DFT results

With SevenNet-0 (machine-learned potential), we obtain for TlYAuAgO₄ in P6̄m2 ((2,2) superlattice) a shear modulus (Hill average) of 19.52 GPa, a Young's modulus (Hill average) of 54.80 GPa, an elastic constant C11 of 124.2 GPa, an elastic constant C12 of 61.81 GPa, an elastic constant C13 of 75.50 GPa and an elastic constant C33 of 214.5 GPa.
Calculations on YInAlN3 in P3m1 with DFT-PBE (remark: doubtful: it includes the strain energy of another functional's geometry) yield a formation energy of -0.7 eV/atom.
Calculations on α-titanium in P6₃/mmc with DFT-PBEsol (remark: doubtful: the average over energy may be far from the value at the Fermi level itself, and can even change the other way) yield a density of states within about 0.4 eV of the Fermi level of 1.205 states/eV per atom.
With DFT-PBE, we obtain for PbGeC₂ in P6₃mc a volume of 15 Å³/atom.